added chlorine atom in amorphous Mo$_2$C, in one cell, at the highest saddle of the easiest endless path, with nearby atoms Mo 2.34, Mo 2.39, Mo 2.39, Mo 2.53, C 2.64, Mo 2.87 Å away, without zero-point energy by PBEsol on rescaled r²SCAN geometries (remark: not checked against measurements; the glass itself settled at a site, which makes this unsure; a site's energy may be too low, if the glass itself settled; a most stable site has a host atom moved to another place, and a lower one may have been missed; an unconverged hop may be higher; for H in metallic glasses such barriers are mostly above the measured ones; a learned potential made the glass) → activation energy for diffusion Q$_d$ 2.89 eV
an extra C atom in amorphous Ta36Si14N50, in one cell, at the highest saddle of the easiest endless path, with nearby atoms Si 1.84, Ta 2.03, Ta 2.11, Ta 2.37 Å away, without zero-point energy by r²SCAN (remark: not checked against measurements; a most stable site has a host atom moved to another place, and a lower one may have been missed; for H in metallic glasses such barriers are mostly above the measured ones; a learned potential made the glass) → activation energy for diffusion Q$_d$ 3.15 eV